Simulation summary

compound & space group & theory & result \\
\hline
KV$_{2}$Mo$_{2}$O$_{8}$(AsO$_{4}$) & P2$_{1}$2$_{1}$2$_{1}$, #19 & r²SCAN+rVV10 & cell volume per atom 15 A^3/atom \\
InGaBi$_{2}$ & I$\bar{4}$2d, #122 & r²SCAN+rVV10 & calculated band gap 0.0 eV \\